Calculated properties

Task: estimate the r2SCANh result for trigonal cesium tellurite (No. 147).
Answer: theoretical smallest direct band-gap energy E_g,dir 4.76 eV, density ρ 4.61 g/cm3 and energy above the lowest-energy combination of other phases -117 meV atom⁻¹